First-principles data

We ran LDA on Au4Ga3Bi3 [P3m1] (-0.5% biaxial strain in the (0001) plane) and found that its calculated band gap is 0.00 eV.

We ran HSE12s+SOC on RuNi5Si6 [Pmm2] and found that its calculated band gap is 0.00 eV.